BEEF-vdW run on baddeleyite-type TaNO finished: calculated widest gap in the density of states around E_F = 2.051 eV, calculated gap between the highest occupied and lowest unoccupied levels = 2.051 eV [measured: band gap 2.5 eV]
r²SCAN run on Rb2KTa2NbO9 (P3m1) finished: effective mass of electrons = 0.66 m_0
r²SCAN run on La3Rh2AgIn3 (P-62m), (10-10) surface, 13.1 Å film finished: vacuum work function = 2.66 eV
r²SCAN run on Ti2TaNbC4 (P4mm), (110) surface, 8.8 Å film finished: vacuum work function = 3.82 eV
GGA-PBEsol run on Y3Ni8Ag (Cm), neutral vacancy on the Y sublattice (VY) (next to 1 Ag, 12 Ni and 3 Y), 36 atoms per supercell, pure elements as reference (remark: doubtful: it relaxed to a cell whose proportions differ from the given one's by over 8%) finished: formation enthalpy = 2.52 eV
vdW-DF2 run on MgCdZn2Te4 (P3m1), (11-20) surface, 6.6 Å film finished: ionization potential (IP) = 5.82 eV
r²SCAN run on Fe3Pt (P63/mmc), (0001) surface, 6.4 Å film finished: surface energy γ = 2.02 J/m^2
r²SCAN run on K2CoSnO4 (I-4), neutral vacancy on the Sn sublattice (VSn), 32 atoms per supercell, pure elements as reference (remark: doubtful: two programs disagree under PBEsol) finished: formation enthalpy = 3.94 eV
MS-PBEl run on SnSb11 (P3m1) finished: D(E) averaged from about 0.4 eV below to about 0.4 eV above E_F = 0.270 states/eV per atom
HISS run on RbLi2YCl6 (R-3), (11-20) surface, 6.5 Å film finished: electron affinity = 1.69 eV
GGA-PBEsol run on Ca2Cu4PtGe3 (C222), Al substituting for Ge (4-fold site), 1 in 9 finished: energy of substitution = -0.43 eV
HSE run on ordered Cd0.2Hg0.8S0.2Se0.8(100) surface (I-4m2), slab thickness = 6.4 Å finished: calculated band gap = 1.57 eV
HSE run on CaIn2PbCl6 (R3), neutral Xe interstitial defect (Xe_{i}), 30-atom supercell finished: calculated widest gap in the density of states around E_F = 2.914 eV, calculated gap between the highest occupied and lowest unoccupied levels = 2.914 eV
SOGGA run on Pt4In(001) surface (Imma), slab thickness = 20.8 Å (remark: doubtful: it includes the strain energy of another functional's geometry) finished: surface energy γ = 2.01 J/m^2
r2SCAN+D3(BJ)-ATM run on In4N3P (Pm), C atom occupying a N lattice site (CN) (site 2 of 3), 1/12 substitution finished: calculated gap between the highest occupied and lowest unoccupied levels = 0.000 eV
HSE run on Po (R-3m), (11-20) surface, 11.9 Å film finished: calculated band gap = 0.00 eV [measured: bulk Po (β, simple rhombohedral, R-3m): band gap 0 eV (metallic, no gap)]
PET-OMAD-S (machine-learned potential) run on Y3Cu2 (Cmmm) finished: enthalpy of formation = -0.18 eV/atom
OFR2 run on W2RuPt (I4/mmm), neutral Pt vacancy, 32-atom cell finished: D(E) averaged from about 0.4 eV below to about 0.4 eV above E_F = 0.585 states/eV per atom
GGA-PBEsol run on Cd2HgS2Te (Imm2), neutral S-on-Te antisite, 30-atom cell, from the pure elements finished: formation enthalpy = -0.31 eV
r²SCAN run on EuCoO3 (Pnma), (100) surface, 10.6 Å film finished: D(E) averaged from about 0.2 eV below to about 0.2 eV above E_F = 0.611 states/eV per atom, near-E_F spin polarization = 71.74 %, largest local spin magnetic moment μ_spin = 6.259 μ_B
r²SCAN run on AcZnAsO(101) surface (P4/nmm), slab thickness = 7.6 Å finished: calculated direct band gap = 1.162 eV
vdW-DF-C09 run on Fe2HfSi2(010) surface (Pbcm), slab thickness = 6.9 Å (remark: doubtful: it includes the strain energy of another functional's geometry) finished: surface energy γ = 2.91 J/m^2
HSE run on VNi3(001) surface (Pmmn), slab thickness = 8.7 Å finished: D(E) averaged from about 0.2 eV below to about 0.2 eV above E_F = 0.566 states/eV per atom
r²SCAN run on Ca3Mg4 (I4/mmm) finished: length of lattice vector a = 3.759 Å, c = 29.94 Å, D_calc = 1.707 g/cc, ⟨d_NN⟩ = 3.244 Å, closest atom–atom distance = 3.082 Å